Relaxed structures from a DFT study of the bcc W(001) / 3.3 O atoms per nm² / bcc W(001) junction

They can include metastable forms and reference structures, such as a clean host or a free molecule. Learned potentials proposed many of the starting structures, and made any amorphous part.

The stack (O2W83), relaxed in r2SCAN under constraints:
85
Lattice="7.0861 0 0 2.8344 8.5033 0 0 0 34" pbc="T T F"
W 4.96 0.709 6.5
W 0.709 2.126 6.5
W 3.543 3.543 6.5
W 6.377 4.96 6.5
W 2.126 6.377 6.5
W 4.96 7.795 6.5
W 0 0 8.084
W 2.834 1.417 8.084
W 5.669 2.834 8.084
W 1.417 4.252 8.084
W 4.252 5.669 8.084
W 7.086 7.086 8.084
W 4.96 0.709 9.669
W 0.709 2.126 9.669
W 3.543 3.543 9.669
W 6.377 4.96 9.669
W 2.126 6.377 9.669
W 4.96 7.795 9.669
W 0 0 11.248
W 2.834 1.42 11.25
W 5.669 2.837 11.251
W 1.417 4.251 11.252
W 4.252 5.666 11.251
W 7.086 7.083 11.25
W 4.954 0.707 12.825
W 0.71 2.13 12.825
W 3.542 3.54 12.825
W 6.379 4.962 12.825
W 2.124 6.373 12.825
W 4.966 7.796 12.825
W 0 -0.001 14.355
W 2.845 1.413 14.421
W 5.68 2.823 14.413
W 1.417 4.251 14.421
W 4.24 5.679 14.413
W 7.075 7.089 14.421
W 5.025 0.703 15.998
W 7.774 2.086 16.008
W 3.542 3.546 15.97
W 6.378 4.955 15.97
W 2.146 6.416 16.008
W 4.895 7.798 15.998
O 1.149 0.582 17.566
W 2.987 1.472 17.569
W 5.677 2.885 17.568
W 1.417 4.251 17.568
W 4.243 5.617 17.568
W 6.933 7.029 17.569
O 8.771 7.919 17.566
W 5.023 0.703 19.122
W 7.773 2.085 19.111
W 2.146 6.416 19.111
W 4.897 7.798 19.122
W 3.541 3.545 19.151
W 6.378 4.956 19.151
W 2.844 1.414 20.711
W 5.681 2.821 20.72
W 1.417 4.25 20.712
W 4.238 5.679 20.72
W 7.075 7.087 20.711
W 2.834 8.502 20.773
W 4.955 0.707 22.299
W 0.711 2.129 22.3
W 3.542 3.54 22.297
W 6.377 4.96 22.297
W 9.209 6.371 22.3
W 4.965 7.793 22.299
W 2.834 1.415 23.876
W 5.668 2.833 23.876
W 1.417 4.25 23.876
W 4.251 5.667 23.876
W 7.085 7.084 23.876
W 2.834 8.501 23.876
W 4.96 0.707 25.461
W 0.708 2.124 25.461
W 3.542 3.541 25.461
W 6.377 4.958 25.461
W 2.125 6.376 25.461
W 4.96 7.793 25.461
W 2.834 1.415 27.045
W 5.668 2.833 27.045
W 1.417 4.25 27.045
W 4.251 5.667 27.045
W 7.085 7.084 27.045
W 2.834 8.501 27.045

The stack (O2W83), relaxed in r2SCAN under constraints:
85
Lattice="7.0861 0 0 2.8344 8.5033 0 0 0 34" pbc="T T F"
W 4.96 0.709 6.5
W 0.709 2.126 6.5
W 3.543 3.543 6.5
W 6.377 4.96 6.5
W 2.126 6.377 6.5
W 4.96 7.795 6.5
W 0 0 8.084
W 2.834 1.417 8.084
W 5.669 2.834 8.084
W 1.417 4.252 8.084
W 4.252 5.669 8.084
W 7.086 7.086 8.084
W 4.96 0.709 9.669
W 0.709 2.126 9.669
W 3.543 3.543 9.669
W 6.377 4.96 9.669
W 2.126 6.377 9.669
W 4.96 7.795 9.669
W 0.001 0.002 11.248
W 5.668 2.832 11.248
W 4.252 5.669 11.247
W 2.834 1.417 11.252
W 1.417 4.25 11.251
W 7.086 7.088 11.251
W 4.961 0.708 12.825
W 7.794 2.125 12.825
W 3.539 3.536 12.825
W 6.382 4.957 12.823
W 9.207 6.379 12.823
W 4.965 7.8 12.826
W 2.834 1.417 14.415
W 5.664 2.84 14.41
W 8.507 4.264 14.424
W 4.252 5.668 14.356
W 7.082 7.072 14.424
W 2.839 8.496 14.41
W 4.95 0.705 15.969
W 0.719 2.128 15.969
W 3.544 3.598 16.008
W 6.33 4.992 16.001
W 2.173 6.344 16.001
W 4.959 7.738 16.008
W 7.038 0.107 17.57
W 2.834 1.416 17.567
W 5.717 2.725 17.57
W 8.448 4.239 17.567
O 4.802 4.545 17.558
O 3.701 6.79 17.558
W 7.141 7.096 17.567
W 3.543 3.594 19.109
W 6.333 4.993 19.115
W 2.17 6.342 19.114
W 4.96 7.74 19.109
W 4.95 0.704 19.152
W 0.719 2.127 19.152
W 2.834 1.415 20.716
W 5.662 2.84 20.719
W 8.506 4.264 20.706
W 7.083 7.071 20.706
W 2.841 8.494 20.719
W 4.251 5.667 20.77
W 4.961 0.707 22.296
W 7.793 2.124 22.296
W 3.539 3.536 22.296
W 6.381 4.957 22.297
W 9.207 6.377 22.297
W 4.964 7.798 22.296
W 2.834 1.415 23.874
W 5.668 2.832 23.874
W 1.417 4.249 23.874
W 4.251 5.667 23.874
W 7.086 7.084 23.874
W 2.834 8.501 23.874
W 4.96 0.706 25.459
W 0.708 2.124 25.459
W 3.543 3.541 25.459
W 6.377 4.958 25.459
W 2.125 6.375 25.459
W 4.96 7.792 25.459
W 2.834 1.415 27.043
W 5.668 2.832 27.043
W 1.417 4.249 27.043
W 4.251 5.667 27.043
W 7.086 7.084 27.043
W 2.834 8.501 27.043

The stack (O2W83), relaxed in r2SCAN under constraints:
85
Lattice="7.0861 0 0 2.8344 8.5033 0 0 0 34" pbc="T T F"
W 4.96 0.709 6.5
W 0.709 2.126 6.5
W 3.543 3.543 6.5
W 6.377 4.96 6.5
W 2.126 6.377 6.5
W 4.96 7.795 6.5
W 0 0 8.084
W 2.834 1.417 8.084
W 5.669 2.834 8.084
W 1.417 4.252 8.084
W 4.252 5.669 8.084
W 7.086 7.086 8.084
W 4.96 0.709 9.669
W 0.709 2.126 9.669
W 3.543 3.543 9.669
W 6.377 4.96 9.669
W 2.126 6.377 9.669
W 4.96 7.795 9.669
W 7.078 0.003 11.254
W 2.838 1.426 11.251
W 5.671 2.834 11.263
W 8.501 4.251 11.263
W 4.248 5.66 11.251
W 7.094 7.082 11.254
W 4.96 7.794 12.702
W 0.714 2.119 12.843
W 6.373 4.966 12.843
W 4.967 0.702 12.858
W 3.543 3.543 12.861
W 9.206 6.383 12.858
W 5.663 2.837 14.424
W 1.423 4.248 14.424
W 2.825 1.383 14.483
W 4.261 5.702 14.483
W 7.053 7.093 14.469
W 2.868 8.495 14.47
O 4.96 7.794 14.744
W 5.026 0.722 16.016
W 7.777 2.167 16.017
W 3.543 3.542 16.013
W 6.395 4.918 16.017
W 9.146 6.362 16.016
O 4.96 7.794 17.308
W 2.822 1.379 17.566
W 5.664 2.836 17.62
W 1.422 4.248 17.62
W 4.263 5.705 17.566
W 7.05 7.093 17.574
W 2.87 8.494 17.574
W 4.966 0.701 19.177
W 0.712 2.119 19.192
W 3.543 3.542 19.168
W 6.373 4.965 19.192
W 9.206 6.383 19.177
W 4.96 7.793 19.352
W 7.078 0.001 20.792
W 2.838 1.424 20.795
W 5.669 2.833 20.779
W 8.502 4.249 20.779
W 4.247 5.659 20.795
W 7.093 7.081 20.792
W 4.96 0.71 22.368
W 7.794 2.128 22.367
W 3.542 3.541 22.364
W 6.377 4.955 22.367
W 2.125 6.372 22.368
W 4.96 7.793 22.398
W 2.834 1.415 23.952
W 5.668 2.832 23.952
W 1.416 4.249 23.952
W 4.251 5.667 23.952
W 7.085 7.084 23.952
W 2.834 8.501 23.952
W 4.959 0.706 25.536
W 0.708 2.123 25.536
W 3.542 3.541 25.536
W 6.377 4.958 25.536
W 2.125 6.375 25.536
W 4.959 7.792 25.536
W 2.834 1.415 27.121
W 5.668 2.832 27.121
W 1.416 4.249 27.121
W 4.251 5.667 27.121
W 7.085 7.084 27.121
W 2.834 8.501 27.121

The stack (O2W83), relaxed in r2SCAN under constraints:
85
Lattice="7.0861 0 0 2.8344 8.5033 0 0 0 34" pbc="T T F"
W 4.96 0.709 6.5
W 0.709 2.126 6.5
W 3.543 3.543 6.5
W 6.377 4.96 6.5
W 2.126 6.377 6.5
W 4.96 7.795 6.5
W 0 0 8.084
W 2.834 1.417 8.084
W 5.669 2.834 8.084
W 1.417 4.252 8.084
W 4.252 5.669 8.084
W 7.086 7.086 8.084
W 4.96 0.709 9.669
W 0.709 2.126 9.669
W 3.543 3.543 9.669
W 6.377 4.96 9.669
W 2.126 6.377 9.669
W 4.96 7.795 9.669
W 2.829 1.418 11.249
W 7.081 7.079 11.245
W 5.675 2.845 11.254
W 1.422 4.253 11.265
W 4.254 5.669 11.262
W 2.845 8.501 11.259
W 4.964 0.714 12.668
W 0.741 2.131 12.861
W 3.553 3.533 12.857
W 6.389 4.973 12.865
W 9.202 6.384 12.857
W 4.964 7.8 12.858
W 1.421 4.25 14.442
W 4.245 5.663 14.429
W 7.056 0.015 14.465
W 2.865 1.432 14.468
W 5.681 2.816 14.484
W 7.106 7.08 14.467
O 5.158 0.826 14.661
W 3.564 3.579 16.049
W 6.389 4.973 16.017
W 2.123 6.347 16.046
W 4.786 7.726 16.019
W 0.76 2.141 16.058
O 3.729 0.108 16.261
W 7.081 0.016 17.633
W 2.905 1.423 17.619
W 5.688 2.835 17.621
W 1.434 4.261 17.632
W 4.266 5.672 17.635
W 7.118 7.135 17.612
W 5.002 0.734 19.227
W 0.728 2.137 19.202
W 3.561 3.548 19.207
W 6.39 4.968 19.19
W 2.129 6.387 19.208
W 4.961 7.805 19.204
W 0.017 0.011 20.8
W 2.845 1.429 20.784
W 5.684 2.848 20.798
W 1.432 4.26 20.786
W 4.268 5.679 20.79
W 7.101 7.094 20.788
W 4.975 0.719 22.366
W 0.726 2.138 22.369
W 3.559 3.556 22.366
W 6.395 4.971 22.363
W 2.141 6.386 22.367
W 4.978 7.804 22.366
W 0.015 0.01 23.948
W 2.849 1.427 23.948
W 5.684 2.844 23.948
W 1.432 4.262 23.948
W 4.267 5.679 23.948
W 7.101 7.096 23.948
W 4.975 0.718 25.533
W 0.723 2.136 25.533
W 3.558 3.553 25.533
W 6.392 4.97 25.533
W 2.141 6.387 25.533
W 4.975 7.805 25.533
W 0.015 0.01 27.117
W 2.849 1.427 27.117
W 5.684 2.844 27.117
W 1.432 4.262 27.117
W 4.267 5.679 27.117
W 7.101 7.096 27.117

The stack (O2W84), relaxed in r2SCAN under constraints:
86
Lattice="7.0861 0 0 2.8344 8.5033 0 0 0 34" pbc="T T F"
W 4.96 0.709 6.5
W 0.709 2.126 6.5
W 3.543 3.543 6.5
W 6.377 4.96 6.5
W 2.126 6.377 6.5
W 4.96 7.795 6.5
W 0 0 8.084
W 2.834 1.417 8.084
W 5.669 2.834 8.084
W 1.417 4.252 8.084
W 4.252 5.669 8.084
W 7.086 7.086 8.084
W 4.96 0.709 9.669
W 0.709 2.126 9.669
W 3.543 3.543 9.669
W 6.377 4.96 9.669
W 2.126 6.377 9.669
W 4.96 7.795 9.669
W 2.83 1.42 11.207
W 2.84 8.497 11.231
W 5.667 2.839 11.256
W 8.501 4.249 11.253
W 4.256 5.673 11.257
W 7.09 7.078 11.253
W 4.958 0.709 12.825
W 7.78 2.139 12.831
W 3.546 3.56 12.817
W 2.131 6.359 12.829
W 4.968 7.782 12.843
W 6.377 4.949 12.86
W 2.857 1.476 14.21
W 9.9 8.48 14.305
W 7.128 7.034 14.442
W 5.661 2.829 14.486
W 1.426 4.262 14.477
W 4.254 5.636 14.473
O 0.742 0.33 16.107
W 4.953 0.645 16.098
O 2.966 0.964 16.105
W 7.708 2.316 16.096
W 3.568 3.589 16.097
W 6.389 4.95 16.099
W 9.188 6.332 16.098
W 5.095 7.567 16.099
W 5.66 2.827 17.728
W 1.426 4.259 17.735
W 4.254 5.637 17.738
W 7.129 7.035 17.768
W 9.901 8.481 17.908
W 2.856 1.471 18.001
W 6.379 4.947 19.341
W 4.959 0.706 19.376
W 7.78 2.139 19.372
W 3.547 3.558 19.383
W 2.133 6.357 19.371
W 4.972 7.777 19.357
W 2.829 1.419 21.003
W 5.668 2.836 20.957
W 8.501 4.249 20.959
W 4.256 5.67 20.955
W 7.09 7.077 20.958
W 2.839 8.494 20.979
W 4.961 0.704 22.539
W 0.708 2.126 22.542
W 3.545 3.543 22.541
W 6.378 4.958 22.539
W 2.125 6.371 22.538
W 4.96 7.786 22.539
W 2.836 1.414 24.124
W 5.67 2.831 24.124
W 1.418 4.249 24.124
W 4.253 5.666 24.124
W 7.087 7.083 24.124
W 2.836 8.5 24.124
W 4.961 0.706 25.709
W 0.71 2.123 25.709
W 3.544 3.54 25.709
W 6.379 4.957 25.709
W 2.127 6.375 25.709
W 4.961 7.792 25.709
W 2.836 1.414 27.293
W 5.67 2.832 27.293
W 1.418 4.249 27.293
W 4.253 5.666 27.293
W 7.087 7.083 27.293
W 2.836 8.5 27.293

The stack (O2W84), relaxed in r2SCAN under constraints:
86
Lattice="7.0861 0 0 2.8344 8.5033 0 0 0 34" pbc="T T F"
W 4.96 0.709 6.5
W 0.709 2.126 6.5
W 3.543 3.543 6.5
W 6.377 4.96 6.5
W 2.126 6.377 6.5
W 4.96 7.795 6.5
W 0 0 8.084
W 2.834 1.417 8.084
W 5.669 2.834 8.084
W 1.417 4.252 8.084
W 4.252 5.669 8.084
W 7.086 7.086 8.084
W 4.96 0.709 9.669
W 0.709 2.126 9.669
W 3.543 3.543 9.669
W 6.377 4.96 9.669
W 2.126 6.377 9.669
W 4.96 7.795 9.669
W 2.837 1.419 11.217
W 5.663 2.835 11.245
W 4.249 5.671 11.249
W 2.84 8.499 11.248
W 8.495 4.251 11.256
W 7.084 7.082 11.257
W 4.973 0.703 12.824
W 7.786 2.124 12.846
W 3.536 3.554 12.816
W 6.368 4.956 12.839
W 9.205 6.373 12.84
W 4.965 7.793 12.835
W 2.85 1.424 14.247
W 5.662 2.856 14.39
W 4.239 5.676 14.434
W 2.823 8.452 14.42
W 8.479 4.266 14.451
W 7.081 7.055 14.453
W 5.103 0.529 16.01
W 3.475 3.744 16.001
O 2.213 1.129 16.109
W 7.651 2.222 16.076
W 6.357 4.947 16.087
W 9.184 6.36 16.09
W 4.955 7.654 16.089
O 4.155 2.073 16.75
W 8.477 4.24 17.73
W 4.227 5.635 17.725
W 7.056 7.059 17.724
W 5.682 2.857 17.785
W 9.863 8.455 17.755
W 2.762 1.369 17.998
W 6.357 4.953 19.338
W 9.182 6.355 19.33
W 4.952 0.666 19.398
W 7.746 2.116 19.371
W 3.5 3.555 19.399
W 4.927 7.746 19.359
W 8.471 4.237 20.946
W 4.218 5.648 20.948
W 7.056 7.059 20.942
W 2.8 1.392 20.989
W 5.637 2.82 20.955
W 9.894 8.472 20.954
W 4.93 0.686 22.531
W 7.762 2.106 22.532
W 3.515 3.525 22.533
W 6.349 4.943 22.528
W 9.183 6.356 22.527
W 4.927 7.768 22.528
W 2.804 1.395 24.112
W 5.638 2.813 24.112
W 8.472 4.23 24.112
W 4.221 5.647 24.112
W 7.055 7.064 24.112
W 9.89 8.481 24.112
W 4.929 0.687 25.697
W 7.764 2.104 25.697
W 3.512 3.521 25.697
W 6.347 4.938 25.697
W 9.181 6.356 25.697
W 4.929 7.773 25.697
W 2.804 1.395 27.281
W 5.638 2.813 27.281
W 8.472 4.23 27.281
W 4.221 5.647 27.281
W 7.055 7.064 27.281
W 9.89 8.481 27.281

The stack (O2W83), relaxed in r2SCAN under constraints:
85
Lattice="7.0861 0 0 2.8344 8.5033 0 0 0 34" pbc="T T F"
W 4.96 0.709 6.5
W 0.709 2.126 6.5
W 3.543 3.543 6.5
W 6.377 4.96 6.5
W 2.126 6.377 6.5
W 4.96 7.795 6.5
W 0 0 8.084
W 2.834 1.417 8.084
W 5.669 2.834 8.084
W 1.417 4.252 8.084
W 4.252 5.669 8.084
W 7.086 7.086 8.084
W 4.96 0.709 9.669
W 0.709 2.126 9.669
W 3.543 3.543 9.669
W 6.377 4.96 9.669
W 2.126 6.377 9.669
W 4.96 7.795 9.669
W 5.661 2.837 11.185
W 8.498 4.261 11.247
W 2.835 8.494 11.246
W 2.835 1.414 11.253
W 4.248 5.677 11.257
W 7.083 7.088 11.264
W 4.947 0.694 12.82
W 0.711 2.106 12.798
W 3.532 3.548 12.829
W 6.397 4.973 12.832
W 9.212 6.384 12.865
W 4.963 7.808 12.856
W 5.677 2.814 14.135
W 4.252 5.689 14.429
W 7.079 0.003 14.45
W 2.77 1.418 14.477
W 1.412 4.229 14.459
W 7.084 7.107 14.47
W 4.971 0.687 16.046
O 1.851 2.777 16.046
W 3.703 3.6 16.049
W 6.374 5.032 16.048
W 2.143 6.372 16.047
W 4.927 7.802 16.049
O 5.761 2.991 16.051
W 2.771 1.416 17.637
W 7.083 7.104 17.64
W 7.079 0.007 17.659
W 8.495 4.228 17.654
W 4.248 5.69 17.68
W 5.673 2.814 17.966
W 9.207 6.382 19.232
W 4.957 7.807 19.243
W 4.942 0.693 19.278
W 0.707 2.105 19.303
W 3.525 3.548 19.272
W 6.392 4.974 19.265
W 7.079 7.087 20.843
W 2.832 1.413 20.855
W 5.657 2.834 20.92
W 8.493 4.26 20.86
W 4.243 5.674 20.851
W 9.917 8.495 20.863
W 4.954 0.701 22.44
W 7.791 2.125 22.441
W 3.535 3.545 22.438
W 6.373 4.967 22.436
W 9.207 6.376 22.431
W 4.954 7.791 22.434
W 7.079 0 24.02
W 2.827 1.417 24.02
W 5.662 2.834 24.02
W 8.496 4.251 24.02
W 4.245 5.669 24.02
W 7.079 7.086 24.02
W 4.953 0.708 25.605
W 7.788 2.126 25.605
W 3.536 3.543 25.605
W 6.37 4.96 25.605
W 9.205 6.377 25.605
W 4.953 7.794 25.605
W 7.079 0 27.189
W 2.827 1.417 27.189
W 5.662 2.834 27.189
W 8.496 4.251 27.189
W 4.245 5.669 27.189
W 7.079 7.086 27.189

The stack (O2W84), relaxed in r2SCAN under constraints:
86
Lattice="7.0861 0 0 2.8344 8.5033 0 0 0 34" pbc="T T F"
W 4.96 0.709 6.5
W 0.709 2.126 6.5
W 3.543 3.543 6.5
W 6.377 4.96 6.5
W 2.126 6.377 6.5
W 4.96 7.795 6.5
W 0 0 8.084
W 2.834 1.417 8.084
W 5.669 2.834 8.084
W 1.417 4.252 8.084
W 4.252 5.669 8.084
W 7.086 7.086 8.084
W 4.96 0.709 9.669
W 0.709 2.126 9.669
W 3.543 3.543 9.669
W 6.377 4.96 9.669
W 2.126 6.377 9.669
W 4.96 7.795 9.669
W 2.834 1.417 11.238
W 1.426 4.251 11.237
W 4.252 5.669 11.23
W 7.077 7.086 11.237
W 5.673 2.835 11.25
W 9.917 8.502 11.25
W 4.957 0.705 12.832
W 0.712 2.129 12.832
W 3.555 3.536 12.82
W 6.399 4.95 12.834
W 9.191 6.387 12.834
W 4.949 7.801 12.82
W 4.252 5.669 14.294
W 7.079 0.019 14.44
W 2.834 1.417 14.417
W 5.676 2.815 14.44
W 1.418 4.206 14.385
W 7.085 7.131 14.385
W 4.955 0.704 16.067
W 0.714 2.13 16.067
W 3.605 3.298 16.074
W 6.595 4.765 16.069
O 3.261 5.198 16.059
O 5.243 6.14 16.06
W 8.995 6.572 16.07
W 4.898 8.039 16.074
W 7.078 0.018 17.709
W 2.834 1.417 17.735
W 5.676 2.815 17.709
W 1.416 4.205 17.768
W 4.251 5.668 17.842
W 7.087 7.131 17.768
W 4.957 0.706 19.309
W 0.712 2.127 19.309
W 3.556 3.537 19.318
W 6.397 4.952 19.302
W 9.192 6.384 19.302
W 4.947 7.799 19.318
W 2.834 1.416 20.911
W 5.671 2.834 20.898
W 1.425 4.25 20.91
W 4.252 5.668 20.913
W 7.078 7.086 20.91
W 9.918 8.501 20.898
W 4.96 0.708 22.48
W 0.708 2.124 22.48
W 3.543 3.54 22.479
W 6.377 4.959 22.474
W 2.127 6.377 22.474
W 4.96 7.796 22.479
W 2.834 1.416 24.061
W 5.669 2.833 24.061
W 1.417 4.25 24.061
W 4.252 5.668 24.061
W 7.086 7.085 24.061
W 2.834 8.502 24.061
W 4.96 0.707 25.645
W 0.709 2.125 25.645
W 3.543 3.542 25.645
W 6.377 4.959 25.645
W 2.126 6.376 25.645
W 4.96 7.793 25.645
W 2.834 1.416 27.23
W 5.669 2.833 27.23
W 1.417 4.25 27.23
W 4.252 5.668 27.23
W 7.086 7.085 27.23
W 2.834 8.502 27.23

The stack (O2W83), relaxed in r2SCAN under constraints:
85
Lattice="7.0861 0 0 2.8344 8.5033 0 0 0 34" pbc="T T F"
W 4.96 0.709 6.5
W 0.709 2.126 6.5
W 3.543 3.543 6.5
W 6.377 4.96 6.5
W 2.126 6.377 6.5
W 4.96 7.795 6.5
W 0 0 8.084
W 2.834 1.417 8.084
W 5.669 2.834 8.084
W 1.417 4.252 8.084
W 4.252 5.669 8.084
W 7.086 7.086 8.084
W 4.96 0.709 9.669
W 0.709 2.126 9.669
W 3.543 3.543 9.669
W 6.377 4.96 9.669
W 2.126 6.377 9.669
W 4.96 7.795 9.669
W 2.837 1.416 11.225
W 5.665 2.84 11.253
W 8.504 4.26 11.254
W 4.252 5.668 11.259
W 7.086 7.081 11.259
W 2.834 8.494 11.251
W 4.967 0.699 12.836
W 7.786 2.129 12.768
W 3.54 3.559 12.83
W 4.957 7.78 12.837
W 6.375 4.968 12.854
W 2.125 6.377 12.856
W 2.849 1.411 14.274
W 5.658 2.833 14.443
W 1.428 4.266 14.429
W 2.831 8.486 14.438
W 4.252 5.668 14.485
W 7.088 7.087 14.468
W 7.791 2.127 15.745
W 4.909 0.705 16.084
W 3.544 3.496 16.119
W 6.371 4.971 16.052
W 2.137 6.371 16.078
W 4.987 7.827 16.11
O 2.883 1.399 16.344
O 7.756 2.077 17.658
W 5.681 2.844 17.701
W 1.434 4.272 17.698
W 4.272 5.666 17.664
W 7.094 7.077 17.701
W 9.907 8.49 17.692
W 4.95 0.701 19.274
W 3.565 3.534 19.265
W 6.393 4.96 19.281
W 2.135 6.365 19.257
W 4.977 7.778 19.276
W 0.746 2.124 19.579
W 2.873 1.403 20.895
W 5.678 2.83 20.893
W 1.448 4.261 20.91
W 4.27 5.665 20.856
W 7.103 7.081 20.879
W 2.845 8.483 20.894
W 4.98 0.696 22.478
W 0.722 2.121 22.535
W 3.559 3.542 22.483
W 6.393 4.961 22.466
W 2.143 6.373 22.464
W 4.98 7.783 22.482
W 2.853 1.41 24.058
W 5.688 2.828 24.058
W 1.436 4.245 24.058
W 4.271 5.662 24.058
W 7.105 7.079 24.058
W 2.853 8.497 24.058
W 4.979 0.702 25.642
W 0.728 2.119 25.642
W 3.562 3.536 25.642
W 6.396 4.954 25.642
W 2.145 6.371 25.642
W 4.979 7.788 25.642
W 2.853 1.41 27.227
W 5.688 2.828 27.227
W 1.436 4.245 27.227
W 4.271 5.662 27.227
W 7.105 7.079 27.227
W 2.853 8.497 27.227

The stack (O2W84), relaxed in r2SCAN under constraints:
86
Lattice="7.0861 0 0 2.8344 8.5033 0 0 0 34" pbc="T T F"
W 4.96 0.709 6.5
W 0.709 2.126 6.5
W 3.543 3.543 6.5
W 6.377 4.96 6.5
W 2.126 6.377 6.5
W 4.96 7.795 6.5
W 0 0 8.084
W 2.834 1.417 8.084
W 5.669 2.834 8.084
W 1.417 4.252 8.084
W 4.252 5.669 8.084
W 7.086 7.086 8.084
W 4.96 0.709 9.669
W 0.709 2.126 9.669
W 3.543 3.543 9.669
W 6.377 4.96 9.669
W 2.126 6.377 9.669
W 4.96 7.795 9.669
W 2.833 1.419 11.218
W 2.841 8.498 11.247
W 5.666 2.845 11.254
W 8.503 4.256 11.26
W 4.251 5.668 11.261
W 7.091 7.075 11.253
W 4.969 0.703 12.78
W 7.782 2.143 12.82
W 3.536 3.557 12.84
W 4.967 7.781 12.828
W 6.371 4.96 12.854
W 2.134 6.362 12.853
W 2.818 1.433 14.242
W 5.67 2.857 14.448
W 7.089 7.052 14.426
W 2.906 8.488 14.405
W 8.484 4.253 14.484
W 4.251 5.662 14.508
W 5.082 0.636 15.746
W 7.701 2.178 16.068
W 3.486 3.571 16.113
W 6.357 4.984 16.118
W 9.193 6.38 16.086
W 4.96 7.805 16.111
O 3.197 1.263 16.193
W 7.069 0.015 17.71
O 5.12 0.743 17.684
W 5.616 2.902 17.74
W 8.443 4.281 17.731
W 4.188 5.697 17.714
W 7.04 7.063 17.752
W 2.593 1.503 18.07
W 6.299 5.005 19.333
W 7.671 2.184 19.427
W 3.454 3.602 19.383
W 9.147 6.406 19.353
W 4.879 7.809 19.385
W 4.835 0.75 19.629
W 6.982 0.03 20.988
W 5.547 2.894 21.009
W 8.399 4.306 20.98
W 4.155 5.71 20.97
W 6.986 7.11 21.003
W 2.708 1.463 21.062
W 4.853 0.748 22.629
W 7.679 2.174 22.585
W 3.437 3.595 22.576
W 6.272 5.004 22.574
W 9.109 6.414 22.574
W 4.852 7.826 22.579
W 6.976 0.042 24.165
W 2.725 1.459 24.165
W 5.559 2.876 24.165
W 8.394 4.293 24.165
W 4.142 5.711 24.165
W 6.976 7.128 24.165
W 4.851 0.75 25.749
W 7.685 2.168 25.749
W 3.433 3.585 25.749
W 6.268 5.002 25.749
W 9.102 6.419 25.749
W 4.851 7.837 25.749
W 6.976 0.042 27.334
W 2.725 1.459 27.334
W 5.559 2.876 27.334
W 8.394 4.293 27.334
W 4.142 5.711 27.334
W 6.976 7.128 27.334

The stack (O2W82), relaxed in r2SCAN under constraints:
84
Lattice="7.0861 0 0 2.8344 8.5033 0 0 0 34" pbc="T T F"
W 4.96 0.709 6.5
W 0.709 2.126 6.5
W 3.543 3.543 6.5
W 6.377 4.96 6.5
W 2.126 6.377 6.5
W 4.96 7.795 6.5
W 0 0 8.084
W 2.834 1.417 8.084
W 5.669 2.834 8.084
W 1.417 4.252 8.084
W 4.252 5.669 8.084
W 7.086 7.086 8.084
W 4.96 0.709 9.669
W 0.709 2.126 9.669
W 3.543 3.543 9.669
W 6.377 4.96 9.669
W 2.126 6.377 9.669
W 4.96 7.795 9.669
W 0 -0.001 11.247
W 5.67 2.834 11.248
W 4.253 5.667 11.248
W 7.084 7.088 11.248
W 2.833 1.421 11.25
W 8.503 4.254 11.252
W 4.958 0.709 12.82
W 0.713 2.13 12.821
W 3.543 3.538 12.831
W 6.381 4.959 12.83
W 9.204 6.378 12.828
W 4.965 7.799 12.831
W 7.082 0.01 14.393
W 2.846 1.413 14.416
W 5.673 2.835 14.402
W 1.421 4.26 14.43
W 4.239 5.686 14.371
W 7.078 7.072 14.418
W 4.972 0.683 15.963
W 0.727 2.096 15.968
W 3.555 3.603 15.992
W 6.333 4.99 15.988
W 2.186 6.413 16.037
W 4.876 7.761 16.042
W 2.842 1.431 17.537
W 5.77 2.635 17.537
W 8.466 4.258 17.537
O 4.852 4.473 17.531
O 3.551 7.067 17.532
W 7.092 7.12 17.536
W 2.189 6.413 19.011
W 4.874 7.761 19.007
W 4.97 0.682 19.096
W 0.731 2.096 19.092
W 3.556 3.605 19.066
W 6.336 4.995 19.071
W 8.506 4.261 20.639
W 7.079 7.075 20.649
W 7.086 0.012 20.673
W 2.85 1.418 20.653
W 5.673 2.838 20.666
W 4.239 5.688 20.695
W 4.959 0.712 22.243
W 0.714 2.133 22.242
W 3.545 3.543 22.232
W 6.381 4.962 22.233
W 9.206 6.382 22.233
W 4.966 7.801 22.231
W 0.002 0.005 23.815
W 2.836 1.422 23.815
W 5.671 2.839 23.815
W 1.419 4.256 23.815
W 4.253 5.673 23.815
W 7.088 7.091 23.815
W 4.962 0.713 25.4
W 0.71 2.13 25.4
W 3.545 3.548 25.4
W 6.379 4.965 25.4
W 2.128 6.382 25.4
W 4.962 7.799 25.4
W 0.002 0.005 26.984
W 2.836 1.422 26.984
W 5.671 2.839 26.984
W 1.419 4.256 26.984
W 4.253 5.673 26.984
W 7.088 7.091 26.984
